Simulation summary

According to scalar-relativistic Hartree-Fock, an isolated pair of neutral F and Cs atoms (lowest electronic state found, head-on collision, by centre-of-mass energy) (remark: not checked against measurements) has a distance of closest approach at 1 eV of 1.699 Å, a distance of closest approach at 3 eV of 1.608 Å, a distance of closest approach at 10 eV of 1.418 Å, a distance of closest approach at 30 eV of 1.199 Å, a distance of closest approach at 100 eV of 0.958 Å and a distance of closest approach at 300 eV of 0.731 Å.